Calculated properties

Calculations on Ti9GeS16 (P-3m1) with r2SCAN yield a compression modulus of 66 GPa.

With r2SCAN+rVV10, we obtain for Cd2Zn2TeSe3 (C2) a mass density of 5.62 g/cm^3, an energy relative to the most stable decomposition products of 25 meV/atom and a cohesive energy of 2.78 eV atom⁻¹.

Calculations on Zn3Li2Na2S5 (R3m, no. 160) with r2SCAN yield a magnetic moment of 0.00 μB/atom.

Calculations on Ru3Ge (P63/mmc) with r2SCAN yield a mass density of 11.27 g/cm^3, an energy relative to the most stable decomposition products of 250 meV/atom, a cohesive energy of 5.57 eV atom⁻¹ and a density of states at the Fermi energy of 0.66 per eV per atom.

With r2SCAN, we obtain for TaAlO4 (I-4m2, no. 119) a magnetic moment of 0.00 μB/atom.

With r2SCAN+rVV10, we obtain for Pd2Ca2Ge (Cmce, no. 64) a heat of formation of -0.79 eV atom⁻¹.

Calculations on Ir5Si3 (Pbam) with r2SCAN yield a mass density of 15.83 g/cm^3, an energy relative to the most stable decomposition products of 110 meV/atom, a cohesive energy of 6.73 eV atom⁻¹ and a density of states at the Fermi energy of 0.31 per eV per atom.

Calculations on AlGa3Se6 (C2/m, no. 12) with r2SCAN+rVV10 yield a magnetic moment of 0.00 μB/atom.

With r2SCAN+rVV10, we obtain for Y9RhTe8 (R-3) a magnetic moment of 0.00 μB/atom.

Calculations on Li2Nb4O11 (C2/c) with r2SCAN yield a magnetic moment of 0.00 μB/atom.

With HSE06, we obtain for Tm2BaO4 (P-6, no. 174) (remark: 4f levels left out) a calculated band gap of 4.01 eV.

With r2SCAN+U+rVV10, we obtain for Ga3CuO5 (P21/m, no. 11) a magnetic moment of 0.00 μB/atom.

With r2SCAN, we obtain for NaTaPd6 (P4/mmm) a shear modulus of 64 GPa and an elastic modulus (E) of 167 GPa.

Calculations on V8Sc12C19 (R-3m, no. 166) with r2SCAN yield a mass density of 4.41 g/cm^3, an energy relative to the most stable decomposition products of 11 meV/atom, a cohesive energy of 6.54 eV atom⁻¹ and a density of states at the Fermi energy of 0.31 per eV per atom.

Calculations on InTi2C (R-3m, no. 166) with r2SCAN yield a magnetic moment of 0.00 μB/atom.

With r2SCAN+rVV10, we obtain for CsGe2SiAsP2 (C2/m, no. 12) an atomic volume of 25.9 A^3/atom.